Computed values

Mn4Al13Si4 (111) surface [F-43m, cubic], top layer Al, then 3 Si | r²SCAN | work function 4.2 eV
Ni3Pt (101) surface [I4/mmm, tetragonal], top layer a half layer of Ni, then Ni and Pt | r²SCAN | work function 4.5 eV
Y3Mg3Ir2Ag (10-10) surface [P-62m, hexagonal], top layer YMgAg, then Mg | r²SCAN | work function 3.5 eV
cubic Laves phase HoPt2 (100) surface, top layer a half layer of Ho, then 2 Pt | r²SCAN | work function 3.7 eV
La2RhSi3 (0001) surface [P6/mmm, hexagonal], top layer RhSi3, then 2 La | r²SCAN | work function 5.2 eV
fluorite-type platinum dialuminide (100) surface [Fm-3m, cubic], top layer 2 Al, then Pt | r²SCAN | work function 3.8 eV
CaCuRhO4 (011) surface [Imma, orthorhombic], top layer a half layer of O, then O and Cu2Rh | r²SCAN | work function 5.2 eV
W2Rh3Zn (001) surface [P4/mmm, tetragonal], top layer Rh, then W | r²SCAN | work function 4.2 eV